## interstitial O at the asymmetric 33.6° grain boundary (-2 -13 5)/(-3 -3 2) (Σ33) in bcc Mo, site ranked 66 of 90 from the most stable by a learned potential, 0.72 solute atoms per nm²
r2SCAN meta-GGA results
shortest O-Mo distance: 1.96 Å
Bader charge of the O solute: -1.27 e
Voronoi volume of the O solute: 10.1 Å³